Computed values

r2SCAN+SOC predicts that the (110) surface of tetragonal SZr3 in I-4, No. 82 (thickness t = 15.2 Å) (remark: doubtful: it includes the strain energy of another functional's geometry) has a γ_surf of 1.58 J m-2. r²SCAN predicts that tetragonal Co4RhTi5 in P4/mmm, No. 123 (remark: doubtful: it includes the strain energy of another functional's geometry) has a formation energy per atom of -0.49 eV per atom. BEEF-vdW predicts that the (10-10) surface of hexagonal MoNi3 in P63/mmc, No. 194 (thickness t = 13.0 Å) (remark: doubtful: it includes the strain energy of another functional's geometry) has a γ_surf of 2.32 J m-2. PBEsol gives monoclinic Ag4MnPt4 in Cm, No. 8 a formation energy per atom of -0.03 eV per atom. PBEsol gives the (10-10) surface of hexagonal Mo3RbSe3 in P63/m, No. 176 (thickness t = 8.0 Å) a γ_surf of 0.16 J m-2. r²SCAN predicts that the (100) surface of tetragonal AlCaGa3 in I4mm, No. 107 (thickness t = 6.5 Å) has a calculated band gap Eg of 0.00 eV. optB88-vdW gives tetragonal Ir4RuW5 in P4/mmm, No. 123 (remark: doubtful: it includes the strain energy of another functional's geometry) a formation energy per atom of -0.22 eV per atom. r2SCAN+rVV10 predicts that a Fe substitutional on Cu (site 3 of 4) in orthorhombic Cu6HfZr in Pmm2, No. 25 (1 in every 24 substituted) has an electronic DOS in a window of about ±0.4 eV centered on the Fermi energy of 0.488 states/eV per atom. r²SCAN predicts that the (100) surface of CrB-type molybdenum monoboride (thickness t = 7.8 Å) has a γ_surf of 3.89 J m-2. HSE06 gives the (110) surface of monoclinic BaCa4Te5 in C2/m, No. 12 (thickness t = 8.6 Å) an E_vac − E_VBM of 5.16 eV. PBEsol gives monoclinic Cu2PS6Sb in Cm, No. 8 (remark: doubtful: the gap is so narrow that the bands may be inverted) a hole conductivity effective mass (directional harmonic mean) of 1.728 mₑ. r²SCAN predicts that the (100) surface of H2MnOCl2 in Pnma (13.3 Å film) has an electron affinity of 3.01 eV. r²SCAN predicts that D022 VPt3 in I4/mmm has an electronic DOS in a window of about ±0.4 eV centered on the Fermi energy of 0.853 states/eV per atom, a spin polarization near the Fermi level of 36.78 % and a maximum site-projected spin moment of 1.350 μ_B. Measurements on VPt3 (phase not stated) find an ordered moment of 1 μB (for V, 1.7 K, atomically ordered). HSE06 gives β-cristobalite silica in Fd-3m, No. 227 a me* of 0.60 mₑ. In the lab, SiO2 (amorphous) shows an electron mass of 0.5 m_e (film, tunnelling effective mass, thermally grown thin oxide, Fowler-Nordheim tunnelling). MEAM (force field) gives orthorhombic CoFe2Mn3 in Cmm2, No. 35 an incompressibility of 161 GPa. LDA predicts that FeSbO4 in Cmmm has a calculated band gap Eg of 0.00 eV.